{"formula": "SnPtSe4", "sg": "P-3m1", "case": "+1.5% biaxial strain in the (0001) plane, other dimensions held", "xc": "rVV10", "electronic DOS in a window of about ±0.2 eV centered on the Fermi energy [states/eV per atom]": 0.204, "strain energy per atom [meV/atom]": 5.257, "mean in-plane normal stress in the tension-positive convention [GPa]": 2.262}
{"formula": "NaLiFe2As2", "sg": "P4mm", "xc": "PBEsol", "electronic DOS in a window of about ±0.2 eV centered on the Fermi energy [states/eV per atom]": 0.557}